DFT results

substitutional Ga on Si site 1 (2 Ti and 4 Si neighbors) in the film of the amorphous Ti₀.₅₀Si₀.₅₀/Si contact (sample 6) / r²SCAN (VASP, unrelaxed) / E_seg (bulk → site) -0.81 eV / Φ_Bn shift 0.157 eV
P-on-Si substitution with 2 Ti, 1 Ge and 2 Si neighbours at the a-Ti₀.₆₂(Si,Ge)0.38-on-Si₀.₅Ge₀.₅ contact (layer 1, site 3, sample 1) / r²SCAN (VASP, relaxed) / E_seg (bulk → site) -1.22 eV / Φ_Bn shift -0.190 eV / excess volume introduced by the dopant -1.94 Å³